[DFT (PBEsol)] trigonal PtSnSSeTe2 in P3m1, #156, 2 + 2 superlattice: calculated band gap = 0.0 eV
[DFT-LDA] rhombohedral ordered SnS0.5Te0.5 in R-3m, #166: calculated band gap = 0.0 eV